compound  space group  case  functional  quadrupole splitting (Au) [mm/s]
cubic TaCu4Au  F-43m, #216  Mössbauer hyperfine parameters of 197Au  DFT-r2SCAN  0.00
cubic SrCaAuSn  F-43m, #216  Mössbauer hyperfine parameters of 197Au  DFT-r2SCAN  0.00
cubic MgZrAu2  Fm-3m, #225  Mössbauer hyperfine parameters of 197Au  DFT-r2SCAN  0.00
cubic CaLaCuAu  F-43m, #216  Mössbauer hyperfine parameters of 197Au  DFT-r2SCAN  0.00
Co5AuS8  F-43m  197Au Mössbauer spectrum  DFT-r2SCAN  0.00
cubic NiPdAuIn  F-43m, #216  Mössbauer hyperfine parameters of 197Au  DFT-r2SCAN  0.00
cubic AuCdSb  F-43m, #216  Mössbauer hyperfine parameters of 197Au  DFT-r2SCAN  0.00
cubic Cs2KAuF6  Fm-3m, #225  Mössbauer hyperfine parameters of 197Au  DFT-r2SCAN  0.00
ScPdAuAl  F-43m  197Au Mössbauer spectrum  DFT-r2SCAN  0.00
cubic DyCu4Au  F-43m, #216  Mössbauer hyperfine parameters of 197Au  DFT-r2SCAN  0.00
NiPdAuSn  F-43m  197Au Mössbauer spectrum  DFT-r2SCAN  0.00
cubic Mg2PdAu  Fm-3m, #225  Mössbauer hyperfine parameters of 197Au  DFT-r2SCAN  0.00